First-principles data

At the r2SCAN level, TiNbC2 in R-3m shows a DOS(E_F) of 0.30 per eV per atom.

At the r2SCAN level, V4Mo2In3C3 in C2/c shows a DOS(E_F) of 0.62 per eV per atom.

At the r2SCAN level, Ca8Rh3Au2 in Cmmm shows a DOS(E_F) of 0.31 per eV per atom.

According to r2SCAN, Ca3MnP3 in Imm2 has a DOS(E_F) of 0.26 per eV per atom.

According to r2SCAN, Mg7InGa5 in Imm2 has a DOS(E_F) of 0.36 per eV per atom.

At the r2SCAN level, BaAg2Al2 in P4/nmm shows a DOS(E_F) of 0.59 per eV per atom.

At the r2SCAN level, YFe6Si6 in P6/mmm shows a DOS(E_F) of 0.34 per eV per atom.

According to r2SCAN, CaAs3 in P-1 has a DOS(E_F) of 0.019 per eV per atom.

At the r²SCAN+rVV10 level, Fr2Cu2VTe4 in C222 shows a DOS(E_F) of 0.27 per eV per atom.

According to r2SCAN, ScCo4Sn6 in I-42m has a DOS(E_F) of 0.42 per eV per atom.

At the r²SCAN+rVV10 level, BaPt2BiSb in P2_1/m shows a DOS(E_F) of 0.53 per eV per atom.

According to r2SCAN, Nb3W5 in Im-3m has a DOS(E_F) of 0.44 per eV per atom.

According to r2SCAN, Rh4Pt3Cu in C2/m has a DOS(E_F) of 1.22 per eV per atom.

At the r2SCAN level, Mg3PtAl3Ge2 in P-62m shows a DOS(E_F) of 0.18 per eV per atom.

According to r2SCAN, Nb2InB in P6_3/mmc has a DOS(E_F) of 0.25 per eV per atom.

According to r2SCAN, TiNbZn6 in P4/mmm has a DOS(E_F) of 0.40 per eV per atom.

At the r2SCAN level, HfCoC in P-62m shows a DOS(E_F) of 0.21 per eV per atom.

According to r2SCAN, Ca8NiPd2 in Cm has a DOS(E_F) of 0.48 per eV per atom.

According to r2SCAN, Zr3TiCu2 in P4mm has a DOS(E_F) of 0.54 per eV per atom.

According to r2SCAN, Ni3Pt4 in R3 has a DOS(E_F) of 0.97 per eV per atom.

At the r2SCAN level, Nb4ZnC2As in P-6m2 shows a DOS(E_F) of 0.33 per eV per atom.

According to r2SCAN, T2-V5SiB2 has a DOS(E_F) of 0.42 per eV per atom.

At the r2SCAN level, AgAl in P4/nmm shows a DOS(E_F) of 0.24 per eV per atom.

At the r²SCAN+rVV10 level, NpTe in Pm-3m shows a DOS(E_F) of 0.35 per eV per atom.